{"compound": "Y4Rh3Pt9", "space_group": "#166", "system": "B in an interstitial position (B_i)", "method": "DFT-r2SCAN", "binding energy of a single interstitial B atom [eV]": 0.21, "volume occupied by a single inserted B atom [Å^3]": 9.7, "total magnetic moment of the cell with one extra B atom relative to the pristine cell [μB]": 0.00}
{"compound": "Pt5Ga3", "space_group": "Cmmm", "system": "interstitial B", "method": "DFT-r2SCAN", "binding energy of a single interstitial B atom [eV]": -0.73, "volume occupied by a single inserted B atom [Å^3]": 20.7, "total magnetic moment of the cell with one extra B atom relative to the pristine cell [μB]": 0.00}
{"compound": "V6Ni16Si7", "space_group": "#225", "system": "B in an interstitial position (B_i)", "method": "DFT-r2SCAN", "remark": "in a cell of 29 atoms", "binding energy of a single interstitial B atom [eV]": 1.36, "volume occupied by a single inserted B atom [Å^3]": 0.4}
{"compound": "VNi5Zn2", "space_group": "#139", "system": "B in an interstitial position (B_i)", "method": "DFT-r2SCAN", "remark": "in a cell of 16 atoms", "binding energy of a single interstitial B atom [eV]": -0.45, "volume occupied by a single inserted B atom [Å^3]": 9.3}